DFT results

Formula & Space group & Case & Functional & Result \\
\hline
V2Sn & I4/mmm & - & PBEsol & DOS within ~0.2 eV of E$_{F}$ 0.674 states/eV per atom; ⟨v$_{F}$⟩ 3.270 10⁵ m/s \\
Ge$_{2}$Sc & Cmcm, No. 63 & biaxial ε$_{∥}$ = -2.4%, (001) plane & PET-OMAD-S (machine-learned potential) & atomic volume 17.2 A^3/atom \\
Co$_{2}$Mg$_{3}$Mn & P4/mmm, No. 123 & - & PBEsol & atomic volume 14.2 A^3/atom \\
BaO$_{7}$Si$_{2}$Zn$_{2}$ & Cmcm, No. 63 & - & GLLB-SC & calculated lowest direct band-gap energy E$_{dir}$ 6.521 eV \\
CoH$_{6}$RbZn & P312, No. 149 & - & LDA & formation enthalpy -0.26 eV per atom \\
ordered VPtS$_{3}$Te$_{0.5}$Se$_{0.5}$ & P1, No. 1 & spin-restricted & r2SCAN & DOS within ~0.4 eV of E$_{F}$ 0.453 states/eV per atom \\
HfInTi & P4/nmm, No. 129 & - & PBEsol+DMFT & calculated band-gap energy 0.00 eV \\
Ba$_{2}$BiHgSb & Cmc2$_{1}$, No. 36 & biaxial ε$_{∥}$ = +1.5%, (001) plane & SevenNet-l3i5 (machine-learned potential) & atomic volume 39.3 A^3/atom \\